Q: What does optB88-vdW//rev-vdW-DF2 give for the reaction AlH(N(CH3)2)2* → AlH(N(CH3)2)* + N(CH3)2* on Al-terminated NiAl(100) (remark: the same calculation in rev-vdW-DF2 missed its lab check)?
A: The intrinsic activation energy of the surface step, from the adsorbed reactant is 0.86 eV and the TS energy vs. gas-phase reactant is -2.67 eV.

Task: estimate the PBE0-D3(BJ)//ωB97X-D3(BJ) result for the reactant adduct in the vapor-phase ligand-exchange step TiHBr₃ + BH₃ → TiH₂Br₂ + BH₂Br (singlet) (remark: not checked against measurements).
Answer: enthalpy minus the summed enthalpies of the isolated reactants, all at 298 K -208.7 kJ/mol